DFT results

VPt<sub>3</sub>SSe<sub>7</sub> (#156) by PBE+D3(BJ) → net magnetic moment 0.12 μB/atom
Gd3CoAu5 (R-3) by PBE+U → net magnetic moment 2.27 μB/atom
CoMn (#221) by PBE → net magnetic moment 2.01 μB/atom
RhNi<sub>2</sub>Cu<sub>2</sub> (#139), in the unit cell of CoNi<sub>2</sub>Cu<sub>2</sub> by PBE → net magnetic moment 0.24 μB/atom